DFT results

We ran DFT (PBEsol) on the band of the O-H stretch of hydrogen-bonded OH bonded to Si (the higher in wavenumber of 2 such; one mode per cell) at the reacting site before the step (O)2Hf(NEtMe)2* + H2O → (O)2Hf(NEtMe)(OH)* + HNEtMe (earlier: Hf(NEtMe)4 binds at O-H and loses NEtMe as HNEtMe, then the grafted group loses NEtMe as HNEtMe to another O-H) on amorphous SiO2 with 4.1 OH per nm² (1.5 nm² cell) (remark: not checked against measurements; one small patch, and a learned potential made the glass; rough, from few k-points) and found that its in-plane infrared intensity I<sub>x</sub> + I<sub>y</sub> per cell is 1600 km/mol.

We ran r2SCAN+rVV10 on the band of the Si-N stretch of NH2 bonded to Si (mixed with the motion of the slab's own bonds; rock of NH2 bonded to Si; 7 modes per cell) at the reacting site after the step N-MoF5* + NH3 → N-MoF4(NH2)* + HF (earlier: MoF6 binds at N-H and loses F as HF; one surface proton had also moved) on β-Si<sub>3</sub>N<sub>4</sub>(0001) with 6.0 NH<sub>2</sub>/nm² and 6.0 NH/nm² (1.5 nm² cell) (remark: not checked against measurements; the product may have lower forms) and found that its integrated IR absorption intensity per cell, polarised along the surface normal is 69 km/mol.

When the band of the Si-H stretch of SiH3 bonded to Si (the lower in wavenumber of 2 such; 2 modes per cell) at the reacting site after the step SiH3CH3(g) → SiH3* + CH3* (at two bonded surface atoms (bare Si and bare Si)) on Si(110) surface with all other sites capped by H (1.3 nm² cell) is calculated with rev-vdW-DF2 (remark: not checked against measurements; the product may have lower forms), the integrated IR absorption intensity per cell, polarised along the surface normal is 27 km/mol.

When the band of the symmetric C-H stretch of CH3 bonded to In (2 modes per cell) at the reacting site after the step InMe3 → InMe2* + Me* on Ru(0001)-(2×2)-O (hcp hollow, 1/4 ML) (1.0 nm² cell) is calculated with DFT (PBEsol) (remark: not checked against measurements; another conformer than in r2SCAN+rVV10; the product may have lower forms), the integrated IR absorption intensity per cell, polarised along the surface normal is 3.5 km/mol.

We ran DFT (PBEsol) on the band of the Hf-Cl stretch of Cl bonded to Hf (the lower in wavenumber of 2 such; one mode per cell) at the reacting site after the step N-H* + HfCl4 → N-HfCl3* + HCl on aminated m-HfO<sub>2</sub>(001) (bridging NH<sub>2</sub>: 3.8 nm⁻², bridging OH: 3.8 nm⁻²) (1.1 nm² cell) (remark: not checked against measurements; the product may have lower forms; less sure, as it couples to atoms that were held; rough, from few k-points) and found that its in-plane infrared intensity I<sub>x</sub> + I<sub>y</sub> per cell is 150 km/mol.

When the band of the Si-H stretch of SiH bonded to Cl and two Ir (one mode per cell) at the reacting site before the step SiH2Cl* → SiH2* + Cl* (earlier: SiH2Cl2 dissociates at its bond to Cl) on bare (111)-oriented Ir (1.0 nm² cell) is calculated with DFT (PBEsol) (remark: not checked against measurements; one H had left the Si atom beforehand, which the equation doesn't show), the integrated IR absorption intensity per cell, polarised along the surface normal is 15 km/mol.

We ran rev-vdW-DF2 on the band of the Al-Cl stretch of Cl bonded to Al (one mode per cell) at the reacting site before the step O-H* + O-AlCl2* → (O)2AlCl* + HCl (earlier: AlCl3 monomer binds at O-H and loses Cl as HCl) on a-InGaZnO<sub>4</sub> (6.9 OH/nm²) (1.2 nm² cell) (remark: not checked against measurements; one small patch, and a learned potential made the glass; other bonds also changed, which the equation doesn't show) and found that its integrated IR absorption intensity per cell, polarised along the surface normal is 41 km/mol.

We ran r2SCAN+rVV10 on the band of the rock of CH3 bonded to In (2 modes per cell) at the reacting site after the step InMe3 → InMe2* + Me* on bare Mo(110) (1.1 nm² cell) (remark: not checked against measurements; the product may have lower forms) and found that its integrated IR absorption intensity per cell, polarised along the surface normal is 0.9 km/mol.

When the band of the O-H stretch of weakly hydrogen-bonded OH bonded to Ge (one mode per cell) at the reacting site after the step O-H* + HfCl4 → O-HfCl3* + HCl on dimerized Ge(100)-(2×1) slab with one Ge–OH and one Ge–H bond per dimer (all Ge–OH on the same side of the row) (1.3 nm² cell) is calculated with DFT (PBEsol) (remark: not checked against measurements; the product may have lower forms), the integrated IR absorption intensity per cell, polarised along the surface normal is 4.9 km/mol.

When the band of the rock of CH3 bonded to Si (mixed with the antisymmetric Si-C stretch of CH3 bonded to Si; the 3rd highest in wavenumber of 3 such; 2 modes per cell) at the reacting site before the step O-SiMe3* + Al2Me6 → O-Al2Me5* + SiMe4 (earlier: SiMe3(NMe2) binds at O-H and loses NMe2 as HNMe2) on OH-terminated α-Al<sub>2</sub>O<sub>3</sub>(0001) with 15.3 bridging OH nm⁻² (1.4 nm² cell) is calculated with DFT (PBEsol) (remark: not checked against measurements; rough, from few k-points), the in-plane infrared intensity I<sub>x</sub> + I<sub>y</sub> per cell is 32 km/mol.